With r²SCAN+rVV10, we obtain for Bi2 Pt1 Sr1 (Cmcm) a unscreened plasma energy of free electrons of 3.95 eV, a least unscreened plasma energy over polarisations of 2.55 eV, a lowest plasmon of 10.85 eV, a plasmonic quality −ε1/ε2 at 633 nm of 0.10, a sunlight absorbed by an opaque piece of 44 % and a daylight through a 10 nm film of 37 %.